Calculations on the reaction O(surface) + 2 HF(g) → 2 F(surface) + H2O(g) on initially bare α-Al2O3(1-102) with 4.1 × 10¹⁴ O atoms/cm² each replaced by 2 F (1.22 nm^2 surface supercell) with RPBE//r2SCAN+rVV10 (remark: not checked against measurements; a rebuilt layer, which a real surface needn't reach) yield a mean energy of reaction for building up this coverage from zero of -1.90 eV and a mean energy of reaction for raising the coverage from 1.6 per nm² to this value of -1.94 eV.
Calculations on a single Ni atom adsorbed on Nb(110) with r2SCAN+rVV10 (remark: this method missed its lab check on metal adatoms) yield an Eb of the adatom relative to the free atom (negative = bound) of -4.487 eV.
With RPBE, we obtain for a single C adatom on bare CoSi2(111), ending in a Si-Co-Si trilayer (remark: not checked against measurements) an Eb of the adatom relative to the free atom (negative = bound) of -5.814 eV.
Calculations on an O atom (bonded to 1 In and 2 Ga; 3.03 Å from the defect) at an O vacancy (charge 0; the missing O was bonded to 1 In, 2 Ga and 1 Zn; nearest metals Ga at 1.5 Å, Zn at 1.8 Å, In at 2.3 Å, Ga at 2.8 Å and Zn at 3.1 Å) in amorphous In-Ga-Zn oxide (In:Ga:Zn = 1:4:1) with DFT (r2SCAN) (remark: such values missed their lab check; a learned potential made the glass) yield a C_Q (e²qQ/h) of ¹⁷O of 4.18 MHz and a η (EFG) of 0.80.
With HSE06 ΔSCF, we obtain for an O atom (bonded to 1 H at 0.96 Å, 1 Zn at 2.01 Å and 2 In at 2.21 to 2.46 Å; bonded to the added H; 2.0 Å into the amorphous InGaZnO4 from the interface) at an O vacancy with added H (charge +3; 1.6 Å into the amorphous InGaZnO4 from the interface) in a stack of amorphous InGaZnO4 with an amorphous Al2O3 overlayer (remark: atoms' shifts narrowly missed their lab check; one small model of the interface; includes a wider rearrangement of the stack; an unsure alignment; atoms move off their sites; the passivant doesn't stay bonded at the defect) an EB(O 1s, with defect) − EB(O 1s, same atom without defect) of 3.36 eV.
Calculations on an adatom of chlorine on the ScSi(010) surface terminated by scandium atoms (axes c < a < b, 1.7×10¹⁴ Cl atoms/cm², most stable site) with rev-vdW-DF2 (remark: this method missed its lab check on pure metals) yield a Cl adsorption energy, reference gaseous HCl minus one-half H2, negative = exothermic of -2.47 eV.
With LC-ωPBE, we obtain for a Si dangling bond (backed by two Si and one O) near the interface of SiO2 on Si(001) under 1.5% biaxial compression (0.7 Å into the Si from interface 2, total charge 0, reaction: Si• + H2 → Si-H + H) (remark: one path at one site in one model; the released atom ends up bonded, not free; the same calculation in HSE06 missed its lab check) an EIS − E(DB⁰) − E(H2, gas) of 0.61 eV, a transition-state energy, ETS, with the bare neutral dangling bond and H2 in the gas phase as the energy zero of 1.32 eV and an EFS − E(DB⁰) − E(H2, gas) of 0.69 eV.
Calculations on a (110) superlattice of perovskite BaTiO3 and BaSnO3 (3 and 1 cation planes in turn, stress-free, space group Pmm2, pseudocubic axes a ≤ b) with PBEsol on r2SCAN+rVV10 geometries (remark: this method missed its lab check) yield an optical dielectric constant ε_opt (E ∥ a) of 5.75, a b-axis optical permittivity of 5.75 and an optical dielectric constant along the c axis of 5.26.